Simulation summary

According to r2SCAN, the (110) surface of HfTiNbPd (space group P4mm) (4.6 Å film) has a mean NN distance of 2.593 Å, a z_max − z_min of the slab's atomic positions of 2.479 Å and a shortest interatomic distance of 2.533 Å. According to PBEsol, a (11-20) slab of AsHgP (space group #156) (film 10.5 angstroms in thickness) has a mean NN distance of 2.528 Å, a z_max − z_min of the slab's atomic positions of 8.732 Å and a shortest interatomic distance of 2.325 Å.